First-principles data

ordered Hf₀.₅Zr₀.₅O₂ (Pc), W_Hf–Va_Hf complex, polar orthorhombic phase, Hf and Zr in alternate (001) planes, charge -1, spin 1/2, about C1 symmetry, nucleus: O with 1 Hf at 2.12 Å, 1 Zr at 2.15 Å and 1 O at 2.23 Å, with the most spin by r2SCAN on HSE06 geometries (remark: this charge is never the stable one; in a test radical the isotropic part was over 25% off the all-electron value) -> isotropic ¹⁷O HFCC -94.0 MHz, ¹⁷O anisotropic HFCC A_aniso (A∥ = A_iso + 2A_aniso) -121 MHz
alpha-aluminum oxide, Ir_Al, charge +3, spin 3/2, about C3 symmetry, nucleus: O with 4 Al at 1.78 to 1.99 Å, 3.79 Å from the atom with the most spin, mean of 3 alike by HSE06 -> isotropic ¹⁷O HFCC -0.93 MHz, ¹⁷O anisotropic HFCC A_aniso (A∥ = A_iso + 2A_aniso) -0.65 MHz, electric quadrupole interaction constant eQV_zz/h of O-17 2.23 MHz, nuclear quadrupole coupling asymmetry η 0.49, local spin population from Voronoi analysis 0.009 electrons, PAW-sphere p spin population of the atom 0.008 electrons
monoclinic zirconium dioxide, Cl_O–Fᵢ complex, charge +1, spin 1/2, on the O site with 3 Zr at a mean 2.09 Å, about C1 symmetry, nucleus: O with 3 Zr at 2.18 to 2.37 Å and 1 Cl at 2.21 Å, with the most spin by PBEsol on HSE06 geometries (remark: this charge is never the stable one) -> isotropic ¹⁷O HFCC -33.2 MHz, ¹⁷O anisotropic HFCC A_aniso (A∥ = A_iso + 2A_aniso) -84.2 MHz, electric quadrupole interaction constant eQV_zz/h of O-17 -7.48 MHz, local spin population from Voronoi analysis 0.535 electrons
alpha-quartz GeO2 (P3121), Al on Ge's site next to N on O's site, charge 0, spin 1, about C1 symmetry, nucleus: O with 1 Al at 1.71 Å and 1 Ge at 1.71 Å, 2.82 Å from the atom with the most spin by HSE06 -> isotropic ¹⁷O HFCC -3.47 MHz, ¹⁷O anisotropic HFCC A_aniso (A∥ = A_iso + 2A_aniso) -2.22 MHz, electric quadrupole interaction constant eQV_zz/h of O-17 -5.95 MHz, nuclear quadrupole coupling asymmetry η 0.23, local spin population from Voronoi analysis 0.023 electrons, site-projected net spin of s character (PAW sphere) 0.001 electrons